Simulation summary

| compound | symmetry | system | method | remark | result |
|---|---|---|---|---|---|
| Ir2Co2PtAl5 | P-1 | Pb substituting for Al (next to 6 Al, 3 Co, 4 Ir and 1 Pt), 1 in 15 | DFT (r2SCAN) | - | ΔE_sub 4.22 eV |
| Mg₆S₄SeTe | P1 | - | DFT (LDA) | doubtful: it includes the strain energy of another functional's geometry | mixing energy relative to Mg₃S₂Se and Mg₃S₂Te in the Cm structure -0.192 meV atom⁻¹ |
| Br₃CdTl | Pnma | - | HISS | - | theoretical energy band gap 3.76 eV |
| Al₆As₅P | C222 | substitutional Ga impurity at the Al site (GaAl) (next to 3 As and 1 P), 1 in 12 | DFT (r2SCAN) | - | cell length a 5.646 Å; lattice constant b 16.91 Å; c 5.646 Å; mean dopant-site bond length (CN = 4) 2.441 Å; volume change per atom -0.051 % |